First-principles data

[r2SCAN+SOC] RhTe₂Y₆ in P31m, neutral native rhodium interstitial (Rhᵢ), 27-site supercell: density of states within about 0.4 eV of the Fermi level = 0.866 states/eV per atom
[HSE06] Sc6IrAg5 in Immm, neutral Ir-on-Sc antisite (next to 6 Ag, 2 Ir and 6 Sc), 24-atom cell: density of states within about 0.4 eV of the Fermi level = 0.563 states/eV per atom
[LDA] Cr₃Se₈Sn₂ in C2/m, neutral tin vacancy (VSn), 26-site supercell: density of states within about 0.4 eV of the Fermi level = 0.572 states/eV per atom, spin polarisation near the Fermi level = 45.85 %, net spin moment of the cell = 14.47 μB, largest spin moment on one atom = 2.850 μB
[r2SCAN+SOC] Rh₃W in P6₃/mmc, strontium substitutional on rhodium (SrRh), 16.7% Sr substitution: density of states within about 0.4 eV of the Fermi level = 0.651 states/eV per atom